Computed values

Within VASP (PBE), Pd(100) strained by −2% and exposed to Au at a flux of 0.1 ML/s at 330 K is found to have a terrace diffusion barrier Ed of 0.552 eV, a total barrier for downward step crossing of 0.488 eV, a log₁₀ of the surface density of islands in 1/cm² of 12.54, an exposed seed area fraction after 1 ML of deposition of 3.39 % and a fraction of atoms exchanged into the seed layer of 0.0 %.